compound, space group, theory, remark, mixing enthalpy with respect to P3m1 GaBN2 and P3m1 GaBAs2 [meV atom⁻¹]
GaBAsN, Cm, LDA, doubtful: it includes the strain energy of another functional's geometry, 38.28